DFT results

Compound	Space group	System	Functional	Remark	Result
TaMoN	P4/nmm	-	DFT-PBEsol	-	resistivity times mean free path, ρλ (along c) 63.02 10⁻¹⁶ Ω m²
tantalum platinum nitride (Ta3PtN)	Pm-3m	on the lattice of V3PtN	DFT-HSE06	-	density of states within about 0.2 eV of the Fermi level 0.469 states/eV per atom
beryllium mercury selenide (BeHg2Se3)	Cmc21	-	MACE-MPA-0+D3(BJ) (machine-learned potential)	-	shear modulus (Hill average) 18.36 GPa; Young's modulus (Hill average) 49.99 GPa; highest zone-centre vibration of the computed cell 480.6 cm⁻¹; Poisson's ratio (Hill average) 0.361; longitudinal speed of sound in a polycrystal 3.390 km/s; transverse speed of sound in a polycrystal 1.580 km/s
CaLaCd2Si2	Imm2	-	rVV10	doubtful: it includes the strain energy of another functional's geometry	formation energy -0.34 eV per atom
calcium ruthenium arsenide (CaRuAs)	P-6m2	-	DFT-HSE06	-	calculated band gap 0.00 eV
HfMoNiSi2	I-4m2	-	DFT-r2SCAN	-	formation energy -0.42 eV per atom
cesium lithium bismuth bromide (CsLi2BiBr6)	R-3	-	DFT (LDA)	-	volume 33.7 Å³ per atom
ordered HfS0.5Se0.5Te	Pm	-	BEEF-vdW	-	formation energy -1.13 eV per atom
Cd3SnSe4	I-42m	+2% uniaxial strain along [100]	DFT-PBEsol	-	volume 30.3 Å³ per atom
AuAsS2	Pm	on the lattice of AuPS2	HSE06+D3	-	lowest optical phonon at the zone centre (negative if imaginary) 77.20 cm⁻¹
ordered GaAs0.5Sb0.5	R-3m	-	DFT-PBEsol	doubtful	lattice constant c 20.08 Å
indium gallium nitride (In2Ga5N7)	R3m	-	MACE-MPA-0+D3(BJ) (machine-learned potential)	-	formation energy -0.40 eV per atom
barium oxide (BaO3)	Aea2	at 2.5 GPa	PBE0+SOC	-	calculated band gap 5.50 eV
KLi2P	Pmmn	-	DFT-PBEsol	doubtful	hole mass (harmonic mean over directions) 0.516 m_e
NaAg3Cl3Br	P4/mmm	-	DFT-PBEsol	-	volume 21.2 Å³ per atom
ordered Cs1.5K0.5LiP	Pm	+2.25% shear strain between [001] and [010]	PET-OMAD-S (machine-learned potential)	-	energy relative to the unstrained cell 0.443 meV/atom; shear stress 0.193 GPa